DFT results

W2TaS2Se2Te2 in P3m1 by r2SCAN meta-GGA => density of states within about 0.2 eV of the Fermi level 0.500 states/eV per atom
K4Li2AlGaP4 in I222, at 4 GPa by GGA-PBEsol => volume 20.4 Å³/atom
Sc3RhGaAl2SnGe in Ima2 by GGA-PBEsol => volume 18.0 Å³/atom
CeLi2In in P4/mmm, +1.5% shear strain between [001] and [100] by r2SCAN meta-GGA => density of states within about 0.2 eV of the Fermi level 1.150 states/eV per atom, mean Fermi velocity 2.481 10⁵ m/s, energy relative to the unstrained cell 0.497 meV/atom, shear stress 0.465 GPa